Computed values

We ran r2SCAN+rVV10 on SrNa2TeI2 in No. 72 and found that its E_f is -1.64 eV per atom.

When Ag16FeAl7B8O32 in P1 is calculated with r2SCAN, the ρ is 6.10 g cm⁻³, the formation energy ΔEcp relative to the most competing phases is 131 meV atom⁻¹ and the cohesive energy (E_coh) is 5.11 eV per atom.

We ran r2SCAN+D4 on Ti2Sb3Se2S2 in P-1 and found that its bulk elastic modulus is 31 GPa.

We ran r2SCAN on Ir6AuMg5Ca12O36 in No. 2 and found that its calculated energy band gap is 0.14 eV.

We ran r2SCAN+rVV10 on half-Heusler FeTaSb and found that its shear modulus G is 101 GPa and its Young's modulus of elasticity is 259 GPa.

We ran r2SCAN on AlCoAcLaO6 in No. 216 and found that its shear modulus G is 134 GPa and its Young's modulus of elasticity is 332 GPa.

When Al3Hf7B20 in No. 191 is calculated with r2SCAN, the bulk elastic modulus is 230 GPa.

When Zn4NiS5 in I-4 is calculated with HSE06, the net magnetic moment μ is 0.00 μB per atom.

When PbBaSeIF in No. 129 is calculated with optB86b-vdW, the average volume per atom is 30.9 A^3/atom.

When Pt3SrO6 in No. 12 is calculated with r2SCAN, the ρ is 8.25 g cm⁻³, the formation energy ΔEcp relative to the most competing phases is 216 meV atom⁻¹ and the cohesive energy (E_coh) is 4.57 eV per atom.

We ran HSE06 on Cs2SiSe3 in C2/m and found that its calculated direct gap Eg^dir is 3.26 eV and its calculated band gap with SOC is 3.15 eV.

Measurements on Nb2O5 (phase not stated) find a formation enthalpy of -2.82 eV/atom (298 K, combustion calorimetry). We ran r2SCAN on Nb2O5 in No. 87 and found that its E_f is -2.79 eV per atom.